First-principles data

cobalt disilicide [Fm$\bar{3}$m], freestanding (100) thin film (t = 1.24 nm), 9 atomic layers, both faces Si-terminated, with 7.1 F atoms/nm² adsorbed in an ordered layer on the top face | PBEsol on rescaled r²SCAN geometries (remark: not checked against measurements) | fluorine adsorption energy ΔE$_{ads}$ per adatom (referenced to ½ F$_{2}$, negative if favorable, without zero-point correction) -4.17 eV
tungsten [Im$\bar{3}$m], freestanding (110) thin film (t = 0.67 nm), 3 atomic layers, with 7 F atoms/nm² adsorbed in an ordered layer on the top face | PBEsol on rescaled r²SCAN geometries (remark: not checked against measurements) | fluorine adsorption energy ΔE$_{ads}$ per adatom (referenced to ½ F$_{2}$, negative if favorable, without zero-point correction) -3.92 eV